DFT results

Formula, Space group, Functional, Remark, Magnetic moment per atom [Bohr magnetons per atom]
tetragonal WAl, No. 129, DFT (r2SCAN), -, 0.00
hexagonal Zn2V3O8, No. 186, r2SCAN+U, the magnetic order is undecided, 0.23
B2 MnNi, -, DFT (r2SCAN), -, 2.41
orthorhombic Pb8HfTi7O32, No. 42, hybrid DFT (HSE06), -, 0.00
orthorhombic Sr3SnH2, No. 63, hybrid DFT (HSE06), -, 0.00
hexagonal AcN (actinium mononitride), No. 186, DFT (r2SCAN), -, 0.00
rhombohedral LiPr2Zn16, No. 160, DFT (r2SCAN), 4f moments left out, 0.00
trigonal BaZrTeO6, No. 163, r2SCAN+rVV10, -, 0.00